First-principles data

Hf₂Au (space group I4/mmm), Zr_Hf center, (001)-oriented, in-plane biaxial strain of -0.75%, 1 of 18 sites doped
functional: DFT-PBEsol
substitution energy: 0.03 eV

KZn₂Ga₂ (space group P4/nmm), (100) surface, slab thickness = 6.7 Å
functional: DFT-PBE
work function: 3.05 eV

Al₃SbP₂ (space group Cc), V_P× center (site 2 of 2), 36-atom host supercell
functional: mBJ
net spin moment of the cell: 1 μB
largest spin moment on one atom: 0.064 μB

Ga₅AlAs₆ (space group C222), V_As× center (next to 4 Ga), 24-atom host supercell
functional: DFT-PBE
mean outward shift of the defect site's first shell of neighbours: -0.098 Å
largest shift of a host atom: 0.510 Å

YTeCl (space group P6₃mc), (112̄0) surface, slab thickness = 6.4 Å
functional: PET-OMat-S (machine-learned potential)
surface energy: 0.43 J/m²

ordered Ge₀.₇Si₀.₃ (space group Cm), P_Si center (site 2 of 3), 1 out of 9
functional: DFT-PBEsol
computed gap between filled and empty levels: 0.000 eV

TiTaNbC₃ (space group Pm), V_Ti× center (site 2 of 2), 24-atom simulation cell, with respect to the elemental phases
functional: SevenNet-l3i5 (machine-learned potential)
formation energy: 6.07 eV

tetragonal cesium perrhenate (space group I4₁/amd), (001) surface, slab thickness = 14.7 Å
functional: DFT-PBEsol
electron affinity: 3.22 eV

Mg₂ZnO₃ (space group Immm), (001) surface, slab thickness = 4.5 Å
functional: rigid-ion Morse (force field)
surface energy: 2.03 J/m²

PdNiGeSi (space group P2₁), Pt_Ni center, 1 out of 8
functional: DFT-r2SCAN
substitution energy: -0.27 eV

WSSe (space group P3̄m1), V_W× center, 24-atom host supercell
functional: DFT-PBE
remark: doubtful
net spin moment of the cell: 0.000 μB

ordered Si₀.₅Sn₀.₅ (space group R3m), Sb_Sn center (site 4 of 5), Sb doping level: 5%
functional: DFT-PBEsol
lattice constant a: 4.231 Å
lattice constant c: 51.97 Å
mean distance from the doped site to its 4 nearest neighbours: 2.808 Å
change in volume per atom: 0.119 %

W₂MoS₃Se₃ (space group Cm)
functional: optB86b-vdW
remark: doubtful: it includes the strain energy of another functional's geometry
formation energy: -0.79 eV per atom

wolframite-type ScTaO4 (space group P2/c), (001) surface, 10.2 Å film
functional: MACE-MPA-0+D3(BJ) (machine-learned potential)
surface energy: 1.59 J/m²

MgLu, (11-20) film, about 10 Å thick
functional: DFT-PBEsol
work function: 3.31 eV

ZrWN2 (space group P-6m2)
functional: DFT-r2SCAN
remark: doubtful: it includes the strain energy of another functional's geometry
formation energy: -0.89 eV per atom